Formula, Case, Functional, Remark, "Log10 of the equilibrium fractional coverage by the intact molecule, ignoring reactions (250 °C)"
Si(110) covered by a monolayer of hydrogen (one atom bound to each uppermost Si), "GeH4 adsorbed, 1.25 nm² cell, gas at 10 Pa", transition-state theory on ωB97M-V//r²SCAN+rVV10, not checked against measurements, -8.4